Simulation summary

[HISS] K4PtP2 (R-3m), neutral Pt-on-P antisite, 28-atom cell: N(E) within ~0.4 eV of E_F = 0.659 states/eV per atom
[rVV10] WV3SeTe7 (R3m, rhombohedral), neutral antisite selenium on the tellurium sublattice (site 7 of 7), 36 atoms per supercell: N(E) within ~0.4 eV of E_F = 0.479 states/eV per atom, spin polarization around the Fermi energy = -10.59 %, cell spin magnetic moment = 8.61 μ_B, maximum atom-resolved spin moment = 1.009 μ_B
[TM] purple gold (AuAl2), sodium-for-aluminum substitution, dopant: Na, 6.25%: N(E) within ~0.4 eV of E_F = 0.326 states/eV per atom
[PBEsol] YPdGa2Al4 (P4/mmm, tetragonal), neutral palladium vacancy, 32 atoms per supercell: N(E) within ~0.4 eV of E_F = 0.257 states/eV per atom